First-principles data

SrPbRu2O6 (Imm2) | PBE | magnetization M 0.37 μ_B/atom
rhombohedral Ca<sub>3</sub>ScNiO<sub>6</sub> (R-3c) | r2SCAN | magnetization M 0.09 μ_B/atom
cubic Co<sub>3</sub>O<sub>4</sub> (Fd-3m), (111) in-plane biaxial strain of +1.6% | PBEsol | magnetization M 0.00 μ_B/atom
Ir3Co5Si8 (Cm) | PBEsol | magnetization M 0.03 μ_B/atom
tetragonal Mg<sub>2</sub>CdFeO<sub>4</sub> (P4/mmm) | PBE | magnetization M 0.40 μ_B/atom
trigonal FePtNi (P3m1), (11-20) in-plane biaxial strain of +0.8% | PBEsol | magnetization M 1.25 μ_B/atom
trigonal CdMn<sub>2</sub>Te<sub>3</sub> (P3m1), +2% [0001] uniaxial strain, lateral dimensions fixed | HSE06 | magnetization M 0.00 μ_B/atom
NbV3O8 (P2/m), +1.2% shear strain between [100] and [010] | PBEsol | magnetization M 0.33 μ_B/atom